Computed values

crystal & case & method & remark & S 2p3/2 XPS peak shift in binding energy, referenced to S with 2 bonded O neighbours in SO$_{2}$ vapour [eV] \\
\hline
hydroxylated (-111) face of monoclinic-phase HfO$_{2}$ bearing 2.3 terminal and 2.3 bridging OH groups per square nanometer & S atom (bonded to 2 O, and to O of the surface) of intact adsorbed SO2, coverage 0.76 × 10¹⁴ cm⁻² & PBEsol ΔSCF on r2SCAN+rVV10 geometries & not checked against measurements; less sure, as electrons probably drifted into a level that the hole pulls down & -2.36 \\